Relaxed structures from a DFT study of an Al vacancy near the interface of SiO2 on the polar faces of Al0.25Ga0.75N

They can include metastable forms and reference structures, such as a clean host or a free molecule. Learned potentials proposed many of the starting structures, and made any amorphous part.

A periodic cell (Al19Ga59H6N75O73Si33, charge +1, net moment 4 μB), relaxed in HSE06:
265
Lattice="11.4786 0 0 -0.4415 11.4701 0 0.8757 -0.6175 24.9292" pbc="T T T"
N 2.286 8.835 0.406
N 8.507 7.162 0.462
N 4.638 11.091 0.545
N 9.409 4.152 0.682
N 6.252 4.881 0.716
N 3.289 5.711 0.686
N 0.17 6.439 0.695
N 5.422 7.937 0.694
N 1.04 3.39 0.844
N 10.754 9.557 0.84
N 7.789 10.336 0.818
N 1.891 0.409 0.86
N 10.379 1.13 0.921
N 7.234 1.902 0.863
N 4.141 2.701 0.943
Ga 4.077 9.329 1.097
Ga 8.035 5.4 1.231
Ga 1.928 7.03 1.239
Ga 10.304 7.704 1.216
Ga 7.235 8.516 1.214
Ga 6.799 0.084 1.33
Ga 3.752 0.855 1.291
Ga 11.161 4.694 1.325
Al 5.021 6.157 1.297
Al 1.051 10.063 1.263
Al 0.599 1.65 1.444
Ga 9.022 2.388 1.396
Ga 2.79 3.973 1.409
Al 9.491 10.856 1.421
Ga 5.917 3.167 1.486
N 7.473 8.556 3.143
N 3.875 9.457 3.069
N 8.049 5.439 3.236
N 4.95 5.932 3.184
N 1.985 7.01 3.243
N 10.306 7.711 3.204
N 1.087 9.989 3.189
N 6.782 0.083 3.289
N 3.727 0.872 3.273
N 0.635 1.641 3.31
N 8.985 2.399 3.343
N 2.804 3.988 3.349
N 11.179 4.685 3.277
N 9.458 10.804 3.3
N 5.924 3.184 3.403
Ga 1.955 0.33 3.867
Ga 10.341 1.128 3.923
Ga 4.128 2.663 3.941
Ga 1.029 3.425 3.94
Ga 9.412 4.194 3.922
Al 6.376 4.923 3.943
Al 3.214 5.728 3.929
Ga 0.178 6.466 3.872
Ga 8.577 7.168 3.913
Al 2.322 8.744 3.893
Ga 10.776 9.499 3.858
Ga 7.682 10.326 3.934
Ga 4.589 11.071 3.924
Ga 7.228 1.865 3.965
N 1.946 0.337 5.814
N 6.344 4.96 5.823
N 3.24 5.751 5.816
N 0.203 6.446 5.845
N 2.407 8.736 5.803
N 10.781 9.508 5.805
N 10.33 1.109 5.857
N 7.202 1.826 5.898
N 4.123 2.651 5.879
N 1.002 3.438 5.87
N 9.451 4.209 5.868
N 8.546 7.233 5.851
N 7.635 10.308 5.874
N 4.604 11.009 5.875
N 5.429 8.016 6.117
Al 1.938 6.978 6.436
Al 6.773 0.081 6.496
Ga 3.699 0.849 6.48
Ga 0.625 1.619 6.474
Ga 8.994 2.39 6.459
Ga 5.908 3.167 6.496
Ga 2.781 3.946 6.462
Al 11.194 4.691 6.456
Ga 8.096 5.453 6.535
Ga 5.009 6.174 6.546
Ga 10.33 7.739 6.469
Ga 7.254 8.515 6.531
Al 4.098 9.298 6.485
Ga 1.053 10.039 6.46
Ga 9.45 10.785 6.455
N 11.193 4.663 8.335
N 1.941 6.957 8.326
N 6.768 0.1 8.384
N 3.681 0.883 8.428
N 0.66 1.571 8.412
N 8.987 2.378 8.373
N 5.876 3.22 8.442
N 2.817 3.915 8.391
N 10.291 7.767 8.409
N 4.175 9.238 8.385
N 1.075 10.09 8.419
N 9.449 10.762 8.384
N 8.045 5.438 8.477
N 5.065 6.225 8.524
N 7.157 8.479 8.484
Al 4.124 2.673 8.946
Ga 0.13 6.456 8.948
Ga 2.377 8.753 8.937
Ga 10.32 1.096 8.978
Ga 7.22 1.904 9.03
Ga 1.038 3.383 9.041
Ga 9.429 4.156 9.023
Ga 7.673 10.287 9.02
Ga 4.569 11.05 9.044
Al 1.967 0.366 9.056
Ga 3.273 5.675 9.054
Ga 8.534 7.229 9.124
Ga 10.787 9.536 9.092
Al 6.333 4.937 9.156
Al 5.431 8.002 9.157
N 4.095 2.724 10.776
N 10.308 1.11 10.874
N 9.441 4.098 10.927
N 0.163 6.482 10.866
N 2.363 8.679 10.862
N 7.706 10.29 10.928
N 2.005 0.386 11.001
N 7.262 1.911 10.973
N 0.996 3.302 10.98
N 3.204 5.717 11.025
N 4.539 11.023 11.019
N 6.323 4.924 11.106
N 8.546 7.237 11.055
N 5.35 8.075 11.14
N 10.839 9.579 11.083
Al 1.878 6.947 11.205
Ga 6.803 0.109 11.526
Ga 3.814 1.003 11.521
Ga 11.203 4.665 11.527
Al 0.555 1.531 11.558
Al 9.032 2.363 11.553
Ga 5.826 3.075 11.582
Ga 1.189 10.052 11.595
Ga 9.444 10.829 11.564
Ga 2.752 3.882 11.653
Ga 8.169 5.399 11.669
Ga 10.343 7.736 11.749
Ga 7.226 8.538 11.688
Al 3.949 9.332 11.656
Ga 4.978 6.212 11.805
O 5.063 1.971 13.025
O 2.674 9.743 13.102
O 11.715 0.922 13.165
O 9.328 2.124 13.239
H 2.802 3.761 13.174
O 6.942 -0.07 13.291
O 11.389 5.146 13.257
H 10.561 7.85 13.265
O 8.703 5.238 13.376
O 7.527 8.915 13.451
O 4.973 6.048 13.625
O 9.084 11.033 13.719
Si 10.305 1.072 13.952
Si 7.497 10.405 14.04
Si 10.088 5.229 14.192
Si 5.195 2.264 14.64
O 3.254 7.691 14.614
Si 2.995 9.273 14.68
O 6.371 3.402 14.763
O 4.386 10.033 14.907
Si 4.123 6.355 14.959
O 3.722 2.708 15.133
O 10.168 3.99 15.216
O 2.987 5.219 15.224
O 10.087 6.543 15.17
O 5.598 1.005 15.549
O 10.636 1.447 15.482
O 6.913 10.47 15.556
O 1.154 3.222 15.684
Si 2.683 3.741 15.813
O 1.873 9.55 15.805
Si 5.366 10.909 15.849
O 7.739 5.583 15.877
Si 11.069 2.94 16.009
Si 7.111 4.07 16.055
O 5.021 6.577 16.328
Si 8.934 6.657 16.279
O 8.629 8.253 16.514
O 10.908 9.644 16.631
O 8.129 3.012 16.727
O 5.912 4.268 17.13
Si 0.954 9.39 17.148
Si 9.463 9.381 17.34
O 4.876 10.568 17.34
O 2.977 3.782 17.377
O 10.613 3.044 17.57
O 8.605 10.732 17.62
Si 5.572 5.76 17.654
O 9.447 6.162 17.732
O 1.072 7.933 17.891
Si 9.057 2.959 18.065
O 1.413 10.534 18.221
O 6.902 6.27 18.479
Si 3.118 4.605 18.736
O 4.375 5.629 18.721
O 9.874 8.907 18.837
Si 5.365 -0.462 18.893
Si 8.462 0.03 18.944
O 8.861 1.58 18.858
Si 8.409 5.765 18.908
O 1.812 5.533 18.953
O 4.482 0.886 19.111
O 8.565 4.155 19.058
O 6.891 -0.084 19.157
Si 1.372 7.059 19.248
Si 1.672 -0.381 19.745
O 3.371 3.426 19.797
O 4.441 9.723 19.778
O 2.093 1.165 19.956
O 2.598 7.798 19.995
Si 3.571 1.85 20.06
O 11.565 6.894 20.242
Si 9.943 9.838 20.169
O 11.181 10.863 20.179
O 8.889 6.488 20.268
O 8.65 10.781 20.254
Si 3.256 9.095 20.689
O 2.131 10.248 20.787
Si 10.174 7.125 21.018
O 10.021 8.712 21.307
O 4.321 1.898 21.49
O 5.792 -0.238 22.06
O 3.624 8.652 22.22
O 10.101 6.456 22.529
Si 5.237 1.168 22.57
O 5.367 4.198 23.208
O 1.527 7.322 23.237
O 6.142 8.656 23.192
O 11.485 4.279 23.288
O 2.762 4.721 23.305
O 6.434 1.937 23.358
O 10.203 1.916 23.386
O 8.792 4.111 23.38
O 7.405 6.26 23.39
O 8.239 -0.559 23.533
O 1.558 0.896 23.519
O 4.698 6.611 23.534
Si 2.673 8.389 23.519
Ga 6.05 10.41 23.485
Si 8.971 6.73 23.648
O 8.738 8.32 23.58
O 10.366 10.34 23.62
O 4.137 0.651 23.725
Ga 7.029 3.702 23.689
Ga 1.198 5.574 23.656
O 1.997 9.874 23.662
Si 10.217 3.46 23.79
Si 4.212 5.077 23.81
Si 6.161 7.238 23.82
Ga 11.291 0.591 23.862
Si 2.725 -0.051 24.028
Si 8.888 9.857 23.976
H 1.938 2.746 24.749
H 11.573 9.039 24.75
H 8.079 1.257 24.768
H 5.115 2.119 24.859

A periodic cell (Al19Ga59H6N75O73Si33, net moment 3 μB), relaxed in HSE06:
265
Lattice="11.4786 0 0 -0.4415 11.4701 0 0.8757 -0.6175 24.9292" pbc="T T T"
N 2.285 8.839 0.415
N 8.504 7.169 0.467
N 4.634 11.091 0.551
N 9.407 4.156 0.685
N 6.246 4.9 0.729
N 3.296 5.725 0.708
N 0.167 6.442 0.706
N 5.421 7.946 0.684
N 10.754 9.561 0.846
N 7.786 10.338 0.822
N 1.888 0.41 0.866
N 10.377 1.134 0.929
N 7.226 1.912 0.871
N 1.044 3.394 0.857
N 4.139 2.708 0.956
Ga 4.084 9.321 1.119
Ga 8.028 5.405 1.245
Ga 10.297 7.705 1.228
Ga 7.217 8.514 1.233
Ga 6.796 0.091 1.335
Ga 3.753 0.862 1.301
Ga 11.159 4.695 1.337
Ga 1.93 7.029 1.26
Al 1.052 10.063 1.276
Ga 9.016 2.393 1.403
Ga 2.797 3.99 1.439
Al 5.021 6.181 1.418
Al 9.487 10.857 1.429
Al 0.599 1.655 1.455
Ga 5.913 3.19 1.509
N 3.881 9.45 3.079
N 8.045 5.431 3.24
N 4.98 6.067 3.245
N 10.299 7.706 3.212
N 7.456 8.551 3.151
N 1.084 9.985 3.199
N 6.781 0.084 3.294
N 3.725 0.874 3.28
N 0.63 1.638 3.319
N 8.982 2.394 3.349
N 11.17 4.68 3.286
N 1.975 7.004 3.252
N 9.453 10.801 3.306
N 5.927 3.188 3.42
N 2.79 3.993 3.371
Ga 1.955 0.328 3.867
Ga 10.337 1.126 3.924
Ga 4.127 2.679 3.938
Ga 1.032 3.43 3.942
Ga 9.395 4.196 3.922
Al 6.306 4.99 3.915
Al 3.3 5.756 3.904
Ga 0.183 6.462 3.87
Ga 8.555 7.162 3.905
Al 2.333 8.732 3.889
Ga 10.772 9.492 3.856
Ga 7.672 10.317 3.93
Ga 4.588 11.064 3.92
Ga 7.219 1.874 3.965
N 1.942 0.332 5.817
N 6.34 4.952 5.824
N 3.233 5.743 5.82
N 0.196 6.44 5.85
N 2.401 8.731 5.806
N 10.775 9.503 5.807
N 10.325 1.104 5.861
N 7.2 1.82 5.904
N 4.119 2.645 5.884
N 0.995 3.432 5.877
N 9.446 4.203 5.872
N 8.541 7.227 5.85
N 7.631 10.303 5.876
N 4.6 11.006 5.876
N 5.425 8.012 6.097
Ga 2.778 3.949 6.449
Al 1.937 6.966 6.424
Ga 1.05 10.03 6.449
Ga 9.443 10.778 6.448
Al 6.769 0.076 6.489
Ga 3.697 0.846 6.471
Ga 0.621 1.615 6.467
Ga 8.988 2.387 6.453
Ga 5.905 3.17 6.482
Al 11.188 4.685 6.45
Ga 8.083 5.446 6.521
Ga 5.006 6.176 6.511
Ga 10.322 7.73 6.458
Ga 7.241 8.504 6.513
Al 4.1 9.286 6.466
N 11.187 4.657 8.335
N 1.935 6.952 8.327
N 6.764 0.095 8.381
N 3.676 0.876 8.428
N 0.654 1.566 8.411
N 8.983 2.373 8.373
N 5.872 3.214 8.44
N 2.812 3.908 8.388
N 10.284 7.761 8.405
N 4.172 9.233 8.376
N 1.068 10.085 8.415
N 9.443 10.758 8.382
N 8.041 5.433 8.474
N 5.062 6.221 8.515
N 7.153 8.474 8.477
Al 4.12 2.668 8.934
Ga 0.123 6.451 8.935
Ga 2.376 8.749 8.919
Al 1.96 0.36 9.04
Ga 10.315 1.092 8.968
Ga 7.213 1.9 9.018
Ga 1.036 3.379 9.03
Ga 9.422 4.153 9.014
Ga 3.277 5.669 9.034
Ga 7.666 10.278 9.007
Ga 4.564 11.04 9.029
Al 6.327 4.935 9.141
Ga 8.526 7.224 9.111
Al 5.427 7.994 9.138
Ga 10.781 9.528 9.074
N 4.09 2.716 10.771
N 10.303 1.105 10.869
N 9.437 4.094 10.924
N 0.158 6.477 10.857
N 2.36 8.676 10.851
N 7.699 10.284 10.921
N 1.995 0.377 10.991
N 7.259 1.904 10.967
N 0.993 3.297 10.975
N 3.203 5.711 11.017
N 8.541 7.232 11.049
N 4.535 11.015 11.013
N 6.319 4.919 11.1
N 5.347 8.07 11.133
N 10.832 9.57 11.072
Al 1.876 6.941 11.173
Ga 6.798 0.105 11.517
Ga 3.803 0.991 11.49
Al 0.55 1.528 11.547
Al 9.027 2.358 11.544
Ga 11.2 4.661 11.515
Ga 9.439 10.823 11.54
Ga 5.824 3.07 11.572
Ga 2.749 3.878 11.643
Al 3.946 9.324 11.646
Ga 1.18 10.041 11.567
Ga 8.165 5.394 11.66
Ga 10.338 7.728 11.736
Ga 7.221 8.532 11.678
Ga 4.975 6.208 11.791
O 5.076 1.983 13.027
O 2.688 9.723 13.1
O 11.714 0.929 13.16
O 9.321 2.123 13.233
H 2.801 3.758 13.165
O 11.385 5.139 13.249
O 6.939 -0.075 13.285
H 10.556 7.845 13.253
O 8.698 5.239 13.373
O 7.525 8.912 13.445
O 4.975 6.056 13.619
O 9.082 11.032 13.72
Si 10.302 1.071 13.942
Si 7.498 10.403 14.031
Si 10.086 5.228 14.182
Si 5.206 2.267 14.637
O 3.265 7.692 14.647
Si 3.002 9.273 14.679
O 6.377 3.41 14.772
O 4.384 10.044 14.918
Si 4.135 6.352 14.959
O 3.732 2.704 15.139
O 10.171 3.993 15.213
O 2.998 5.215 15.221
O 10.089 6.542 15.164
O 10.637 1.449 15.473
O 5.614 1.011 15.55
O 6.917 10.468 15.55
O 1.16 3.221 15.678
Si 2.691 3.739 15.81
O 1.871 9.553 15.799
O 7.747 5.581 15.884
Si 5.375 10.914 15.85
Si 11.074 2.94 16
Si 7.121 4.067 16.063
O 5.039 6.563 16.327
Si 8.942 6.657 16.278
O 8.635 8.253 16.514
O 10.91 9.648 16.633
O 8.141 3.008 16.728
O 5.929 4.26 17.146
Si 0.959 9.393 17.146
Si 9.466 9.383 17.341
O 4.895 10.574 17.346
O 2.978 3.788 17.376
O 10.626 3.042 17.564
O 8.604 10.731 17.621
Si 5.585 5.754 17.659
O 9.459 6.165 17.73
O 1.075 7.937 17.893
Si 9.071 2.958 18.064
O 1.422 10.54 18.213
O 6.915 6.269 18.482
Si 3.124 4.606 18.736
O 4.385 5.628 18.721
O 9.876 8.908 18.836
Si 5.374 -0.457 18.9
Si 8.47 0.031 18.949
O 8.877 1.579 18.858
Si 8.425 5.768 18.911
O 1.821 5.539 18.951
O 4.489 0.889 19.109
O 8.583 4.157 19.054
O 6.9 -0.074 19.167
Si 1.379 7.064 19.252
Si 1.68 -0.377 19.74
O 3.378 3.426 19.795
O 4.448 9.727 19.781
O 2.101 1.167 19.952
O 2.609 7.803 19.989
Si 3.581 1.851 20.067
O 11.573 6.893 20.244
Si 9.953 9.838 20.169
O 11.187 10.867 20.163
O 8.903 6.492 20.265
O 8.659 10.78 20.255
Si 3.264 9.097 20.698
O 2.135 10.249 20.78
Si 10.184 7.124 21.031
O 10.041 8.715 21.305
O 4.333 1.898 21.49
O 5.79 -0.235 22.076
O 3.626 8.653 22.223
O 10.099 6.459 22.535
Si 5.244 1.175 22.587
O 5.362 4.204 23.218
O 1.536 7.321 23.238
O 6.148 8.649 23.172
O 11.483 4.29 23.289
O 2.769 4.722 23.329
O 10.214 1.925 23.381
O 6.437 1.951 23.364
O 8.79 4.111 23.38
O 7.406 6.266 23.387
O 8.233 -0.559 23.535
O 1.557 0.891 23.518
O 4.691 6.619 23.536
Si 2.682 8.386 23.534
Ga 6.045 10.398 23.499
O 8.748 8.328 23.571
O 10.359 10.35 23.619
O 4.132 0.665 23.731
Ga 7.024 3.728 23.725
Ga 1.205 5.575 23.678
Si 8.967 6.737 23.659
O 2.009 9.877 23.657
Si 10.216 3.469 23.796
Si 4.217 5.086 23.844
Si 6.159 7.24 23.831
Ga 11.29 0.598 23.877
Si 2.726 -0.048 24.037
Si 8.884 9.861 23.984
H 8.064 1.273 24.777
H 1.95 2.757 24.763
H 11.573 9.041 24.756
H 5.111 2.135 24.873

A periodic cell (Al19Ga59H6N75O73Si33, net moment 1 μB), relaxed in HSE06:
265
Lattice="11.4786 0 0 -0.4415 11.4701 0 0.8757 -0.6175 24.9292" pbc="T T T"
N 2.284 8.839 0.418
N 8.503 7.169 0.47
N 4.632 11.091 0.554
N 9.405 4.156 0.688
N 6.244 4.899 0.732
N 3.294 5.724 0.711
N 0.165 6.442 0.71
N 5.419 7.946 0.691
N 10.752 9.56 0.849
N 7.785 10.339 0.824
N 1.887 0.41 0.869
N 10.375 1.134 0.932
N 7.224 1.912 0.875
N 1.042 3.395 0.86
N 4.137 2.709 0.96
Ga 4.081 9.322 1.119
Ga 8.024 5.404 1.248
Ga 10.296 7.705 1.23
Ga 7.217 8.514 1.231
Ga 6.794 0.092 1.338
Ga 3.751 0.863 1.302
Ga 11.157 4.694 1.341
Ga 1.929 7.027 1.263
Al 1.051 10.063 1.279
Ga 9.014 2.393 1.407
Ga 2.795 3.991 1.444
Al 5.018 6.177 1.432
Al 9.486 10.857 1.431
Al 0.598 1.655 1.458
Ga 5.911 3.191 1.514
N 3.876 9.454 3.081
N 8.041 5.43 3.244
N 10.298 7.705 3.215
N 7.469 8.557 3.151
N 1.084 9.984 3.202
N 6.779 0.083 3.297
N 3.723 0.874 3.283
N 0.628 1.637 3.322
N 11.166 4.68 3.29
N 4.977 6.068 3.251
N 1.973 7.002 3.256
N 9.454 10.802 3.309
N 8.981 2.394 3.353
N 5.926 3.184 3.424
N 2.784 3.99 3.376
Ga 1.953 0.328 3.87
Ga 10.336 1.126 3.927
Ga 4.124 2.68 3.94
Ga 1.029 3.429 3.946
Ga 9.391 4.196 3.925
Al 6.295 4.992 3.914
Al 3.306 5.752 3.904
Ga 0.183 6.46 3.873
Ga 8.557 7.158 3.91
Al 2.33 8.73 3.892
Ga 10.771 9.492 3.859
Ga 7.674 10.322 3.935
Ga 4.585 11.068 3.924
Ga 7.217 1.874 3.968
N 1.94 0.332 5.821
N 6.338 4.951 5.827
N 3.231 5.742 5.824
N 2.4 8.731 5.809
N 10.773 9.502 5.811
N 10.323 1.103 5.864
N 7.198 1.82 5.907
N 4.117 2.645 5.887
N 0.992 3.432 5.882
N 9.444 4.203 5.876
N 0.194 6.44 5.853
N 8.538 7.227 5.854
N 7.63 10.303 5.88
N 4.598 11.006 5.88
N 5.424 8.013 6.111
Al 1.936 6.965 6.427
Al 6.768 0.077 6.493
Ga 3.695 0.847 6.475
Ga 0.619 1.615 6.471
Ga 8.986 2.387 6.457
Ga 5.903 3.17 6.485
Ga 2.776 3.949 6.452
Al 11.185 4.685 6.454
Ga 8.079 5.444 6.525
Ga 5.003 6.173 6.513
Ga 10.32 7.729 6.462
Ga 7.243 8.505 6.521
Al 4.096 9.288 6.474
Ga 1.049 10.03 6.453
Ga 9.443 10.779 6.452
N 11.185 4.657 8.339
N 1.933 6.952 8.331
N 6.762 0.095 8.386
N 3.674 0.876 8.432
N 0.652 1.566 8.415
N 8.981 2.373 8.377
N 5.87 3.214 8.444
N 2.81 3.908 8.392
N 10.282 7.761 8.409
N 4.169 9.233 8.382
N 1.067 10.084 8.418
N 9.442 10.758 8.387
N 8.039 5.433 8.478
N 5.061 6.221 8.519
N 7.152 8.475 8.483
Al 4.119 2.669 8.938
Ga 0.122 6.451 8.939
Ga 2.373 8.749 8.924
Al 1.958 0.36 9.044
Ga 10.313 1.093 8.972
Ga 7.212 1.9 9.022
Ga 1.034 3.379 9.034
Ga 9.42 4.153 9.018
Ga 3.275 5.669 9.038
Ga 7.665 10.279 9.013
Ga 4.563 11.041 9.034
Al 6.324 4.935 9.145
Ga 8.525 7.223 9.116
Al 5.425 7.993 9.143
Ga 10.779 9.528 9.078
N 4.088 2.716 10.775
N 10.301 1.105 10.873
N 9.435 4.094 10.928
N 0.156 6.477 10.861
N 2.358 8.676 10.856
N 7.698 10.285 10.926
N 1.993 0.377 10.995
N 7.257 1.905 10.971
N 0.991 3.297 10.979
N 3.201 5.711 11.021
N 4.533 11.016 11.018
N 6.317 4.919 11.104
N 8.539 7.232 11.053
N 5.345 8.07 11.138
N 10.83 9.571 11.076
Al 1.875 6.941 11.178
Ga 6.796 0.106 11.522
Ga 3.801 0.991 11.493
Al 9.025 2.358 11.548
Ga 11.198 4.661 11.519
Ga 9.437 10.823 11.545
Al 0.549 1.528 11.551
Ga 5.822 3.07 11.576
Ga 2.747 3.878 11.647
Ga 1.178 10.041 11.572
Ga 8.163 5.394 11.665
Ga 10.337 7.728 11.74
Ga 7.219 8.532 11.682
Al 3.944 9.324 11.65
Ga 4.973 6.208 11.796
O 5.075 1.985 13.031
O 2.685 9.725 13.104
O 11.713 0.929 13.164
O 9.32 2.123 13.237
H 2.798 3.757 13.17
O 6.938 -0.074 13.29
O 11.383 5.14 13.253
H 10.553 7.845 13.258
O 8.697 5.24 13.377
O 7.523 8.913 13.449
O 4.974 6.055 13.623
O 9.081 11.032 13.725
Si 10.3 1.071 13.947
Si 7.496 10.403 14.035
Si 10.085 5.229 14.187
Si 5.205 2.268 14.642
O 3.265 7.693 14.649
Si 3.001 9.273 14.684
O 6.377 3.41 14.777
O 4.383 10.044 14.922
Si 4.133 6.352 14.963
O 3.731 2.705 15.144
O 10.17 3.994 15.218
O 2.996 5.216 15.226
O 10.088 6.542 15.17
O 10.636 1.45 15.478
O 5.613 1.012 15.555
O 6.916 10.469 15.555
O 1.159 3.221 15.683
Si 2.69 3.74 15.815
O 1.87 9.552 15.804
O 7.747 5.581 15.889
Si 5.373 10.914 15.855
Si 11.073 2.94 16.005
Si 7.12 4.068 16.068
O 5.038 6.563 16.331
Si 8.941 6.657 16.283
O 8.634 8.253 16.519
O 10.909 9.649 16.638
O 8.14 3.008 16.733
O 5.928 4.26 17.151
Si 0.958 9.394 17.151
Si 9.465 9.383 17.346
O 2.977 3.788 17.381
O 4.895 10.575 17.351
O 10.625 3.042 17.568
O 8.603 10.731 17.626
Si 5.584 5.755 17.663
O 9.459 6.164 17.735
O 1.074 7.938 17.898
Si 9.07 2.958 18.07
O 1.421 10.54 18.218
O 6.914 6.269 18.487
Si 3.123 4.607 18.741
O 4.383 5.628 18.726
O 9.875 8.908 18.842
Si 5.373 -0.457 18.906
O 8.876 1.58 18.864
Si 8.423 5.768 18.916
Si 8.469 0.031 18.955
O 1.82 5.539 18.956
O 4.488 0.89 19.113
O 8.582 4.157 19.06
O 6.899 -0.074 19.173
Si 1.378 7.064 19.257
Si 1.68 -0.377 19.745
O 3.378 3.426 19.799
O 4.447 9.727 19.785
O 2.101 1.168 19.957
O 2.607 7.803 19.994
Si 3.58 1.851 20.072
O 11.572 6.892 20.248
Si 9.953 9.839 20.175
O 11.186 10.868 20.168
O 8.902 6.494 20.27
O 8.659 10.78 20.261
Si 3.263 9.097 20.703
O 2.134 10.249 20.785
Si 10.184 7.124 21.035
O 10.041 8.715 21.31
O 4.332 1.898 21.495
O 5.788 -0.235 22.079
O 3.625 8.652 22.227
O 10.098 6.458 22.539
Si 5.242 1.175 22.592
O 5.36 4.205 23.221
O 1.535 7.32 23.241
O 6.147 8.649 23.179
O 11.482 4.289 23.293
O 2.768 4.721 23.332
O 10.212 1.925 23.385
O 6.436 1.951 23.368
O 8.789 4.112 23.383
O 7.405 6.266 23.393
O 8.232 -0.561 23.535
O 1.555 0.89 23.521
O 4.689 6.618 23.542
Si 2.68 8.385 23.538
Ga 6.044 10.398 23.503
O 8.747 8.327 23.574
O 10.359 10.35 23.622
O 4.13 0.664 23.735
Ga 7.022 3.728 23.73
Ga 1.204 5.574 23.682
Si 8.966 6.736 23.662
O 2.007 9.876 23.661
Si 10.214 3.468 23.8
Si 4.216 5.085 23.848
Si 6.157 7.239 23.838
Ga 11.288 0.598 23.881
Si 2.724 -0.049 24.04
Si 8.883 9.861 23.986
H 8.063 1.273 24.78
H 1.949 2.758 24.766
H 11.572 9.04 24.759
H 5.108 2.138 24.877
